DFT results

rSCAN run on CdPb2Se2Te [P-3m1, no. 164] finished: hole mass (harmonic mean over directions) = 0.552 m_e
DFT-PBEsol run on strontium gold phosphide (Sr2AuP) [R-3m, no. 166] finished: longitudinal speed of sound in a polycrystal = 3.295 km/s, transverse speed of sound in a polycrystal = 1.844 km/s, elastic Debye temperature = 196.3 K
PET-OMAD-S (machine-learned potential) run on lead sulfide (Pb6S5) [C2/m, no. 12], under biaxial strain of -1% in the (001) plane finished: lowest optical phonon at the zone centre (negative if imaginary) = 35.66 cm⁻¹
CHGNet 0.3.0 (machine-learned potential) run on Mn2CoAl intermetallic [F-43m, no. 216], +3% [110]/[001] shear strain (remark: without LO-TO splitting) finished: top optical phonon = 316 cm⁻¹
DFT-PBEsol run on TaW7 intermetallic [P4/mmm, no. 123] finished: lowest optical phonon at the zone centre (negative if imaginary) = 130.1 cm⁻¹, resistivity from phonons at 300 K (in the basal plane) = 5.048 μΩ cm, resistivity from phonons at 300 K (along c) = 5.217 μΩ cm, electron-phonon coupling constant λ = 0.189, electrons' mean free path at 300 K = 24.14 nm
DFT (LDA) run on SrBaAgBi intermetallic [F-43m, no. 216] finished: energy of formation = -0.65 eV per atom
hybrid DFT (HSE06) run on manganese silver tin telluride (MnAg2SnTe4) [I-42m, no. 121] (remark: doubtful) finished: calculated band gap = 0.60 eV
PBE0 run on O11SbScTi4 [Cm, no. 8] finished: calculated smallest direct gap = 3.873 eV
hybrid DFT (HSE06) run on potassium bismuth telluride (KBiTe2) [R-3m, no. 166] finished: calculated band gap = 1.61 eV
WC run on Mg4LaCd [P4/mmm] (remark: doubtful) finished: density of states within about 0.2 eV of the Fermi level = 0.519 states/eV per atom
DFT-PBEsol run on rubidium potassium thallium bromide (Rb2KTlBr4) [P2/m, no. 10] finished: shear modulus (Hill average) = 7.31 GPa, Young's modulus (Hill average) = 19.02 GPa, Poisson's ratio (Hill average) = 0.301, longitudinal speed of sound in a polycrystal = 2.517 km/s, transverse speed of sound in a polycrystal = 1.343 km/s
DFT-PBEsol run on SrZnPd4 intermetallic [Cmmm, no. 65] finished: energy of formation = -0.52 eV per atom
DFT (r2SCAN) run on rubidium potassium palladium chloride (Rb2KPdCl6) [I4/m, no. 87] finished: volume = 29.7 Å³ per atom
r²SCAN+SOC run on CeIrPt intermetallic [Imma, no. 74] finished: density of states within about 0.2 eV of the Fermi level = 1.390 states/eV per atom
DFT (r2SCAN) run on Nb3W2Al intermetallic [P4/mmm, no. 123], same cell size and shape as V3W2Al finished: resistivity times mean free path, ρλ (along c) = 10.38 10⁻¹⁶ Ω m²
DFT-PBEsol run on Fr2LuAgBr6 [Fm-3m], +0.75% uniaxial strain along [110] (remark: without LO-TO splitting) finished: top optical phonon = 184 cm⁻¹
PET-OMAD-S (machine-learned potential) run on Be4HgSe4Te [Imm2, no. 44] finished: energy of formation = -0.55 eV per atom
DFT (LDA) run on SrHfIrAl intermetallic [F-43m, no. 216] finished: volume = 18.3 Å³ per atom
DFT-PBEsol run on CdPb2S2Se [I4/mmm, no. 139] finished: energy of formation = -0.51 eV per atom
hybrid DFT (HSE06) run on Nb4Mo3Pt intermetallic [Pmmm, no. 47], under biaxial strain of +4.5% in the (001) plane finished: lowest optical phonon at the zone centre (negative if imaginary) = 67.96 cm⁻¹
hybrid DFT (HSE06) run on In3NaP2Te2 [P-4m2, no. 115] finished: volume = 31.3 Å³ per atom
revTPSS run on TaAu3Al2 [P4/mmm] finished: energy of formation = -0.22 eV per atom
HSE06+D3(BJ) run on zirconium trisulfide (ZrS3) [P2_1/m, no. 11], under biaxial strain of -2.4% in the (001) plane finished: calculated smallest direct gap = 1.763 eV [experiment: unstrained ZrS3 (ZrSe3 type, P21/m): smallest direct gap 2.57 eV (single crystal, E perpendicular to b, optical absorption)]
DFT-PBEsol run on Ca4BiTe2Br [I4/mmm] (remark: doubtful) finished: static permittivity = 14.7